Computed values

Crystal, Space group, Case, Theory, Remark, Result
SrLaRh2N2, "P-4m2, no. 115", "C_N, on 1 of 8 sublattice sites", HSE, -, density of electronic states g(E) within roughly 0.4 eV on either side of the Fermi level 0.248 states/eV per atom
In3Al2As4Sb, "Imm2, no. 44", "(010) surface, 8.5 Å thick", HSE, -, calculated Eg^dir 1.378 eV
rock-salt USb, -, "neutral U_Sb, calculated in a cell of 32 atoms", GGA-PBEsol, -, density of electronic states g(E) within roughly 0.4 eV on either side of the Fermi level 3.032 states/eV per atom; near-EF spin polarization 72.05 %; total spin moment ms of the cell 33.39 μB; maximum atom-resolved spin moment 2.198 μB
Sr4ZnIn, "P4/mmm, no. 123", "neutral V_Sr (4-fold site), pure-element reservoirs, 24-atom supercell", GGA-PBEsol, doubtful: a label or description may not fit the structure that was computed, formation enthalpy 1.5 eV
Ti2Pt3Cu3, "R32, no. 155", -, EAM (force field), -, VRH shear modulus G 36.95 GPa; E_VRH 103.5 GPa; C11 224.9 GPa; C12 156.1 GPa; C13 147.8 GPa; C33 212.3 GPa
Ti3Sn, "Pm-3m, no. 221", "Bi_Ti, on 1 of 24 sublattice sites", LDA, -, density of electronic states g(E) within roughly 0.4 eV on either side of the Fermi level 1.399 states/eV per atom
Co2Pt3Cu, P4/mmm, "(101) surface, 5.2 Å film", GGA-PBEsol, -, electron work function 5.2 eV
Pd3Al, "P4/mbm, no. 127", "neutral Al_Pd (12-fold site), Pd-rich limit, 32-atom supercell", r2SCAN+SOC, doubtful: it includes the strain energy of another functional's geometry, formation enthalpy 1.5 eV
ordered InP0.5As0.5, "Cm, no. 8", -, HSE, -, calculated band gap 0.8 eV
Zr3Ti3NiSb2, "P31m, no. 157", "substitutional vanadium on the Ti site, on 1 of 9 sublattice sites", r2SCAN+SOC, doubtful: it includes the strain energy of another functional's geometry, substitution energy 0.7 eV
TaVGe, "P-62m, no. 189", "Ti_V, on 1 of 9 sublattice sites", SevenNet-l3i5 (machine-learned potential), -, substitution energy -0.5 eV
HfZr3NbS10, "P3m1, no. 156", "Sb_S (site 7 of 10), on 1 of 30 sublattice sites", r2SCAN+D3(BJ), -, substitution energy 3.5 eV
K2HfH6, "P-62m, no. 189", -, LDA, -, volume per atom 12 Å3/atom
CuSn2As3, Cc, "S substituting for As (site 2 of 3), 1 in 18", MS-PBEl, doubtful: it includes the strain energy of another functional's geometry, substitution energy 0.3 eV
TiMoSe4, -, "As_Se (next to 1 Mo and 2 Ti) in a sheet, doped with 4.17% arsenic", HSEsol, -, electron work function 5.7 eV
BaAgCuAs2, "P4/nmm, no. 129", -, r²SCAN, -, unit-cell parameter a 4.523 Å; c-axis length 10.49 Å; ρ_calc 7.098 g/cm³; mean nearest-neighbor separation 2.743 Å; average distance from Ag to its 4 nearest neighbors 2.754 Å
α-FeSi2, -, "Ru_Fe, on 1 of 8 sublattice sites", TM, -, density of electronic states g(E) within roughly 0.4 eV on either side of the Fermi level 0.386 states/eV per atom
HfRuNiZn, Pmmm, "Ti substituting for Hf, 12.5% Ti", r²SCAN, -, unit-cell parameter a 3.360 Å; unit cell dimension b 4.056 Å; c-axis length 4.145 Å; average distance from the dopant site to its 12 nearest neighbors 2.695 Å; atomic volume change ΔΩ/Ω0 -1.091 %
Ti6C2O, "P4_2/mnm, no. 136", "(001) surface, 13.7 Å thick", HSEsol, -, electron work function 3.2 eV
CoNiSi, "Pnma, no. 62", "(001) surface, 3.5 Å thick", r²SCAN, -, calculated band gap 0.0 eV
HfPt2S3Se3, "P3m1, no. 156", "Te_Se (site 2 of 3), on 1 of 12 sublattice sites", HSEsol, -, calculated max. energy gap near EF 0.479 eV; calculated gap between the highest occupied and lowest unoccupied levels 0.479 eV
Rb2PdH6, "Fm-3m, no. 225", "neutral V_H, calculated in a cell of 36 atoms", DD-PBE0, -, calculated gap between the highest occupied and lowest unoccupied levels 3.534 eV; total spin moment ms of the cell 1 μB; maximum atom-resolved spin moment 0.226 μB
Nb5MoSn2, "P-4m2, no. 115", -, MACE-MPA-0 (machine-learned potential), -, bulk modulus 155 GPa
Ta2NbSi3C6, "P3m1, no. 156", -, r²SCAN, -, density of electronic states g(E) within roughly 0.4 eV on either side of the Fermi level 0.193 states/eV per atom